Formula  Symmetry  Case  Functional  Strain energy [meV/atom]  Average in-plane stress (tensile positive) [GPa]
orthorhombic WMoSTe<sub>2</sub>Se  #31  +3.6% (010) biaxial strain, out-of-plane dimension fixed  MACE-MPA-0+D3(BJ) (machine-learned potential)  30.92  6.055